DFT results

(101)-oriented alpha-cristobalite SiO<sub>2</sub> with 4.9 Q3 Si-OH surface sites per nm², band of the torsion of OH bonded to Si (the lower in wavenumber of 2 such; one mode per cell) at the reacting site after the step O-Ru(C5H5)(CO)2* + H2O → O-Ru(OH)(CO)2* + CpH (earlier: RuCpEt(CO)2 binds at O-H and loses Et as C2H6), cell covering 1.6 square nanometres / rev-vdW-DF2 (remark: not checked against measurements; the product may have lower forms; less sure, as it couples to atoms that were held) / out-of-plane IR intensity per cell 1.5 km/mol